{"compound": "CaIrSi3", "space_group": "I4mm", "method": "r²SCAN", "density of states at the Fermi energy [per eV per atom]": 0.37}
{"compound": "SnCa6Ge2", "space_group": "Immm, no. 71", "method": "r²SCAN", "number of 4p electrons per germanium atom in filled states": 4.1, "occupied Ge 4p band centre relative to E_F [eV]": -1.99}
{"compound": "VPd6Cd", "space_group": "P4/mmm", "method": "r²SCAN", "density of states at the Fermi energy [per eV per atom]": 0.62}
{"compound": "Al3GaAu6", "space_group": "P21/m, no. 11", "method": "r²SCAN", "cell volume per atom [Å³ per atom]": 17.4}
{"compound": "Tl4N2Br5", "space_group": "C2/m, no. 12", "method": "r²SCAN+rVV10", "imaginary part of the interband dielectric function at 3 eV": 0.77, "imaginary part of the interband dielectric function at 5 eV": 6.6}
{"compound": "La2O4", "space_group": "Amm2, no. 38", "method": "r²SCAN", "cell volume per atom [Å³ per atom]": 15.5}
{"compound": "CdPdGd4", "space_group": "F-43m, no. 216", "method": "r²SCAN", "cell volume per atom [Å³ per atom]": 27.6}
{"compound": "Mn6O7F5", "space_group": "Cm, no. 8", "method": "r²SCAN+U shifted to the HSE06 gap", "n(0)": 2.10, "optical dielectric constant": 4.40, "index of refraction n for 589 nm light": 2.20, "static electronic birefringence": 0.389, "birefringence (λ = 589 nm)": 0.411, "Abbe number (ν_d)": 12}
{"compound": "CsCrP2TeS6", "space_group": "C2", "method": "r²SCAN+rVV10 shifted to the HSE06 gap", "theoretical blueshift of the absorption onset from the bandgap [eV]": 0.30, "energy at which direct absorption first reaches 10 per micrometre [eV]": 3.22, "α_direct at λ = 589 nm [per μm]": 0.00, "limiting efficiency of a 0.5-micrometre-thick solar cell based on the direct absorption spectrum [%]": 4.9}
{"compound": "OsCs2O3", "space_group": "P63/mmc, no. 194", "method": "r²SCAN+rVV10", "theoretical bandgap [eV]": 1.89}
{"compound": "MgSO4·11H2O", "space_group": "P-1, no. 2", "method": "r²SCAN+rVV10 shifted to the HSE06 gap", "energy at which direct absorption first reaches 1 per micrometre [eV]": 7.64, "theoretical blueshift of the absorption onset from the bandgap [eV]": 0.54, "energy at which direct absorption first reaches 10 per micrometre [eV]": 9.05, "α_direct at λ = 589 nm [per μm]": 0.00, "limiting efficiency of a 0.5-micrometre-thick solar cell based on the direct absorption spectrum [%]": 0.0}
{"compound": "IrMgLa2Sr", "space_group": "P4/mmm, no. 123", "method": "r²SCAN", "bare Drude plasma energy [eV]": 3.13, "minimum unscreened plasma energy over polarizations [eV]": 2.67, "energy of the lowest plasmon mode [eV]": 10.86, "fraction of incident sunlight absorbed by an opaque specimen [%]": 44, "visible light transmittance of a 10 nm film [%]": 29, "width of the hyperbolic region [eV]": 0.00}
{"compound": "Ru2Sc7Te2", "space_group": "Imm2, no. 44", "method": "r²SCAN", "Sc 3d projected DOS at the Fermi level (states/eV per Sc atom)": 0.60, "Ru 4d projected DOS at the Fermi level (states/eV per Ru atom)": 0.27, "Te 5s projected DOS at the Fermi level (states/eV per Te atom)": 0.007, "Te 5p projected DOS at the Fermi level (states/eV per Te atom)": 0.070}
{"compound": "C24H34Cl2N4NiO4P2S4", "space_group": "P-1", "method": "r²SCAN+rVV10", "number of 3p electrons per sulfur atom in filled states": 4.5, "S 3p-band center vs. VBM (occupied states) [eV]": -2.59, "number of 3p electrons per chlorine atom in filled states": 5.1, "Cl 3p-band center vs. VBM (occupied states) [eV]": -4.20}
{"compound": "Sb2TeS5", "space_group": "Cmcm, no. 63", "method": "r²SCAN+SOC", "valence-band spin splitting [meV]": 0.00, "k-linear spin-splitting coefficient of the valence band [eV Å]": 0.00, "conduction-band spin splitting Δ_c [meV]": 0.00, "spin-splitting coefficient α_CB [eV Å]": 0.00}
{"compound": "Rh5Hf2Ge", "space_group": "Pbam, no. 55", "method": "r²SCAN", "number of 4p electrons per germanium atom in filled states": 2.8, "occupied Ge 4p band centre relative to E_F [eV]": -4.24}
{"compound": "Ga2CrSb2", "space_group": "Ibam, no. 72", "method": "r²SCAN", "bulk modulus B [GPa]": 76}
{"compound": "Ga2AgRhLa", "space_group": "P4/nmm, no. 129", "method": "r²SCAN", "modulus of rigidity (G) [GPa]": 32.7, "E [GPa]": 88.1, "Poisson's ratio ν": 0.35, "crystallographic density D_x [g/cc]": 8.11, "K [GPa]": 95.0, "universal anisotropy factor A_U": 0.23}
{"compound": "SnPdMg2", "space_group": "Pmmn, no. 59", "method": "r²SCAN", "width of the hyperbolic region [eV]": 0.00, "mean interband ε″ (800–2500 nm)": 40}
{"compound": "Os2GdLaP2O2", "space_group": "P4mm, no. 99", "method": "r²SCAN", "highest spin moment in any atom-centred sphere [μB]": 6.85}
{"compound": "eitelite Na2MgC2O6", "method": "r²SCAN", "size of the O NMR quadrupolar coupling C_Q [MHz]": 7.85, "frequency of the uppermost O NQR line [MHz]": 2.08}
{"compound": "C5H4BaN2O5", "space_group": "P-1, no. 2", "method": "r²SCAN+rVV10", "density of states effective mass for electrons [m_e]": 7.2, "conduction-band effective DOS at 300 K [cm^-3]": 4.9e+20, "splitting between the lowest and second-lowest conduction bands [eV]": 0.17, "effective mass of holes [m_e]": 18, "density-of-states mass m_d* for holes [m_e]": 13, "effective DOS N_v (T = 300 K) [cm^-3]": 1.2e+21}
{"compound": "Sr4Cu2Au5", "space_group": "P2/m", "method": "r²SCAN", "Drude plasma frequency [eV]": 3.66, "Fermi-surface rms average of v_F [×10⁵ m/s]": 6.55, "bulk resistivity × electron mean free path [×10⁻¹⁶ Ω m²]": 25.7, "smallest principal plasma frequency [eV]": 3.27, "maximum Drude plasma frequency [eV]": 4.00, "resistivity–mean free path product along the best axis [×10⁻¹⁶ Ω m²]": 21.5}
{"compound": "AuCaSi", "space_group": "P-6m2, no. 187", "method": "r²SCAN", "bulk modulus B [GPa]": 69}